[r²SCAN+rVV10] otherwise H-passivated 4H-SiC(0001) surface with bilayer-high steps, reaction SiCl4(g) → SiCl3* + Cl* (dissociative adsorption) at two neighbouring atoms of a step's edge (bare C and bare C), 2.62 nm² surface cell: Si-C distance at the transition state (a bond that the reaction forms) = 3.52 Å, Cl-C distance at the transition state (a bond that the reaction forms) = 1.91 Å, Si-Cl distance at the transition state (a bond that the reaction breaks) = 2.23 Å, lower bound on the transition state's imaginary frequency = 49 cm-1